DFT results

Ga2S2Te in Cc / PET-MAD-S 1.6 (machine-learned potential) / E_f -0.67 eV/atom
HgZn4SeTe4 in R3m, #160 / PBEsol / E_f -0.37 eV/atom
ordered PbSe0.5Te0.5 in P4/nmm, #129 / r2SCAN+SOC (remark: doubtful: it includes the strain energy of another functional's geometry) / E_f -0.52 eV/atom
ordered Cd0.2Zn0.8S in R3m, #160 / r²SCAN / E_f -0.94 eV/atom
Zr2TaNbGe2 in Immm, #71 / r²SCAN / E_f -0.75 eV/atom
Mg4PtCuGe2 in P-6m2 / HSE06 / E_f -0.33 eV/atom
Rb3TaSe2Po2 in Fmm2, #42 / WC / E_f -0.87 eV/atom
Cd2SiGePSbAs2 in P1, #1 / MS0 / E_f -0.06 eV/atom